Task: estimate the PBE result for BaSrNb2O6 (space group Fm-3m, cubic).
Answer: density of states N(E) averaged over approximately EF ± 0.2 eV 0.263 states/eV per atom

Q: What does PBE give for BaSbBr (space group Fmmm, orthorhombic)?
A: The density of states N(E) averaged over approximately EF ± 0.2 eV is 0.650 states/eV per atom.

Q: What does PBE give for VHfCN (space group P4/mmm) (+2% biaxial strain in the (001) plane, other dimensions held)?
A: The density of states N(E) averaged over approximately EF ± 0.2 eV is 0.742 states/eV per atom and the mean in-plane normal stress in the tension-positive convention is 10.45 GPa.

Q: What does r²SCAN give for delta-WN (space group P-6m2) (at 16 GPa)?
A: The density of states N(E) averaged over approximately EF ± 0.2 eV is 0.464 states/eV per atom and the mean magnitude of the group velocity on the Fermi surface is 7.715 10⁵ m/s.

Q: What does PBE give for MnFeSe2 (space group P-4m2, tetragonal) (-1.2% equibiaxial strain in (001))?
A: The density of states N(E) averaged over approximately EF ± 0.2 eV is 0.680 states/eV per atom, the mean magnitude of the group velocity on the Fermi surface is 2.883 10⁵ m/s, the near-EF spin polarization is 14.27 % and the largest on-site spin moment is 1.867 μ_B.

Task: estimate the PBEsol result for Sn5GeSi4 (space group R3m, rhombohedral) (biaxially strained by +2% in the (11-20) plane, cell otherwise fixed).
Answer: density of states N(E) averaged over approximately EF ± 0.2 eV 0.192 states/eV per atom, strain energy 7.826 meV/atom and mean in-plane normal stress in the tension-positive convention 2.244 GPa

Q: What does PBEsol give for HfMoN2 (space group P63/mmc, hexagonal) (pressure: 4 GPa)?
A: The density of states N(E) averaged over approximately EF ± 0.2 eV is 0.516 states/eV per atom.

Q: What does PBE give for Pt6GeSi2 (space group P-62m, hexagonal) (-1% uniaxial strain parallel to [11-20])?
A: The density of states N(E) averaged over approximately EF ± 0.2 eV is 0.210 states/eV per atom.

Task: estimate the optB88-vdW result for Ti2SiGe (space group P-6m2, hexagonal) (-2.4% equibiaxial strain in (0001)) (remark: doubtful).
Answer: density of states N(E) averaged over approximately EF ± 0.2 eV 0.503 states/eV per atom

Q: What does PBE give for PtNi3SiGe3 (space group Pm, monoclinic)?
A: The density of states N(E) averaged over approximately EF ± 0.2 eV is 0.353 states/eV per atom, the G_VRH is 60.36 GPa, the E_VRH is 157.7 GPa, the VRH Poisson's ratio is 0.307, the longitudinal sound speed in the polycrystalline material is 4.929 km/s and the polycrystalline transverse sound velocity is 2.602 km/s.

Task: estimate the PBE result for Ti4C3N (space group Pm-3m, cubic).
Answer: density of states N(E) averaged over approximately EF ± 0.2 eV 0.220 states/eV per atom

Task: estimate the LDA result for Zr2CN (space group R-3m, rhombohedral).
Answer: density of states N(E) averaged over approximately EF ± 0.2 eV 0.261 states/eV per atom and mean magnitude of the group velocity on the Fermi surface 7.970 10⁵ m/s

Task: estimate the PBEsol result for Co2NiIn (space group I4/mmm, tetragonal).
Answer: density of states N(E) averaged over approximately EF ± 0.2 eV 1.324 states/eV per atom, mean magnitude of the group velocity on the Fermi surface 2.198 10⁵ m/s, near-EF spin polarization -73.18 %, largest on-site spin moment 1.333 μ_B, intraband plasma frequency ωp (isotropic average) 5.317 eV and Drude plasma frequency for light polarized in the basal plane 5.073 eV

Q: What does PBEsol give for Sr2Cu2SiGe (space group Pmm2, orthorhombic) (-1% equibiaxial strain in (001))?
A: The density of states N(E) averaged over approximately EF ± 0.2 eV is 0.595 states/eV per atom, the strain energy is 1.328 meV/atom and the mean in-plane normal stress in the tension-positive convention is -0.840 GPa.

Q: What does optB88-vdW give for WC-type TaAs?
A: The density of states N(E) averaged over approximately EF ± 0.2 eV is 0.154 states/eV per atom, the mean magnitude of the group velocity on the Fermi surface is 3.412 10⁵ m/s, the G_VRH is 103.1 GPa, the E_VRH is 256.6 GPa, the elastic stiffness coefficient c11 is 236.8 GPa and the elastic stiffness coefficient c12 is 97.52 GPa.

Task: estimate the WC result for CoAgZn2 (space group P4/mmm) (remark: doubtful).
Answer: density of states N(E) averaged over approximately EF ± 0.2 eV 0.521 states/eV per atom